We ran r²SCAN+D3(BJ) on ordered Ta0.5Nb0.5I3Br [No. 5] (-0.75% uniaxial deformation along [010]) and found that its theoretical min. direct gap is 0.439 eV.
When B2 MgLa [No. 221] is calculated with LDA, the C44 is 40.47 GPa and the ν (Hill average) is 0.272.
We ran HSE06 on Au6NiBi [No. 123] (fixed Pd6NiBi cell) and found that its near-Fermi-level density of states (DOS, window half-width ≈ 0.2 eV) is 0.252 states/eV per atom, its G_Hill is 37.83 GPa, its polycrystalline Young's modulus (Hill) is 108.2 GPa, its C11 is 287.7 GPa, its C12 is 245.9 GPa and its C13 is 244.7 GPa.
We ran r2SCAN on In3Ga2P3Sb2 [Imm2] and found that its volume is 27 A^3/atom.
We ran vdW-DF3-opt1 on B2 PbS (pressure: 1.5 GPa) (remark: doubtful) and found that its near-Fermi-level density of states (DOS, window half-width ≈ 0.2 eV) is 0.333 states/eV per atom.
When ordered Hf0.5Ti0.5NiGe2 [No. 99] is calculated with LDA, the theoretical VBM–CBM gap is 0.0 eV.
We ran r2SCAN on orthorhombic Cu2GeSe3 [Imm2] (+2.25% uniaxial strain along [010], other dimensions held) and found that its average nearest-neighbour interatomic distance is 2.405 Å, its shortest Ge–X distance (X in the first shell) is 2.394 Å and its maximum first-shell bond length around germanium is 2.517 Å.
When ordered PbS0.25Se0.5Te0.25 [No. 160] (R3m-type order, 10% pairs of dissimilar atoms) is calculated with GFN1-xTB (tight binding), the E − E(R3m order, 20% unlike pairs) is 3.772 meV per atom.
We ran HISS on ZrIrSi [P21/m] and found that its near-Fermi-level density of states (DOS, window half-width ≈ 0.4 eV) is 0.408 states/eV per atom.
When C16H20Te2 [No. 2] is calculated with r²SCAN+rVV10, the hole conductivity effective mass (directional harmonic mean) is 2.837 mₑ.
When In5GaAs2Sb4 [No. 6] is calculated with PET-OMAD-S (machine-learned potential), the wavenumber of the lowest-lying optical phonon at the Brillouin zone centre (negative if imaginary) is 15.13 cm^-1.
When CaYLi2Sn2 [No. 164] is calculated with rev-vdW-DF2, the E_f is -0.6 eV atom⁻¹.
When BaMg2Si2O7 [No. 15] (+1.5% equibiaxial strain in (001)) is calculated with r²SCAN+SOC, the theoretical VBM–CBM gap is 5.3 eV.
When SrAgGa3 [No. 107] is calculated with PET-OMat-S (machine-learned potential), the wavenumber of the lowest-lying optical phonon at the Brillouin zone centre (negative if imaginary) is 58.33 cm^-1.
When C2N4O4Te3 [C2/c] is calculated with HSE06+D3(BJ), the theoretical VBM–CBM gap is 1.1 eV.
When Ni4CuSn [C2/m] is calculated with PBEsol, the volume is 12 A^3/atom.